## FeAlSn (I4mm)
MN15-L results
D(E) averaged from about 0.2 eV below to about 0.2 eV above EF: 0.531 states/eV per atom
average Fermi velocity: 3.577 10⁵ m/s
spin polarization ratio near the Fermi energy: -42.85 %
largest single-site spin moment (m_max): 2.085 Bohr magnetons

## CS2 (P42/mnm, No. 136), at 1.5 GPa
rVV10 results
remark: doubtful
hole effective mass (harmonic mean over directions): 0.790 m_e